Compound & Symmetry & Case & Functional & D(E) averaged from about 0.4 eV below to about 0.4 eV above EF [states/eV per atom] & ΔE vs. the undeformed cell [meV/atom] & Shearing stress (τ) [GPa] \\
\hline
CuIrAl10 & Pmmm & +4.5% shear, axes [010] and [001] & GGA-PBEsol & 0.340 & 2.935 & 1.406 \\